First-principles data

We ran DFT-r2SCAN on Ru on Al's site in zinc-blende AlP in F-43m and found that its distance between Ru and its nearest neighbor P in the +1 charge state is 2.30 Å, its off-center distance of the Ru dopant, charge state +1 is 0.04 Å, its distance between Ru and its nearest neighbor P in the 0 charge state is 2.31 Å and its off-center distance of the Ru dopant, charge state 0 is 0.07 Å.
We ran DFT-HSE06 on Ru incorporated on the B sublattice in cubic BP and found that its distance between Ru and its nearest neighbor P in the +1 charge state is 2.15 Å, its off-center distance of the Ru dopant, charge state +1 is 0.08 Å, its distance between Ru and its nearest neighbor P in the 0 charge state is 2.15 Å, its off-center distance of the Ru dopant, charge state 0 is 0.13 Å, its distance between Ru and its nearest neighbor P in the -1 charge state is 2.13 Å and its off-center distance of the Ru dopant, charge state -1 is 0.33 Å.